{"compound": "TiPt2Ni", "space_group": "I-4m2", "method": "DFT-PBEsol", "mean atomic volume [Å3/atom]": 13.8}
{"compound": "cubic Laves phase HfCr2", "method": "WC", "mean atomic volume [Å3/atom]": 14.4}